crystal  space group  case  measured  functional  remark  result
Ta2InScO8  #3  -  -  GGA-PBE  -  heat of formation -2.78 eV atom⁻¹
montroydite (HgO)  Pnma  -  band gap 1.9 eV (montroydite)  HSE06+D4  -  calculated largest gap near EF 2.449 eV; calculated E_LUMO − E_HOMO 2.449 eV
ScV2Ni2N5  Cmmm  -  -  GGA-PBEsol  -  volume per atom 13.7 A^3/atom
NbAlPb2O6  #6  neutral vacancy on the Pb sublattice (V_Pb), 30-atom supercell, referenced to the pure elements  -  PET-OMat-S+D3(BJ) (machine-learned potential)  -  formation enthalpy 4.22 eV
Ge4SSe3  -  neutral Ge vacancy (next to 2 S and 3 Se) in a sheet, 32-atom cell  -  GGA-PBE  -  work function Φ 4.76 eV
TiLi  Pm-3m  -  -  GGA-PBE  doubtful  maximum phonon frequency at Γ (simulation cell) 424.2 1/cm
sulfur  #152  neutral F in an interstitial position (F_i), 24-atom supercell, referenced to the pure elements  -  GGA-PBEsol  -  formation enthalpy -0.95 eV
Mg2H2O3  #164  two-dimensional crystal, layer number N = 1  -  PBEsol+D3  -  E_vac − E_VBM 3.81 eV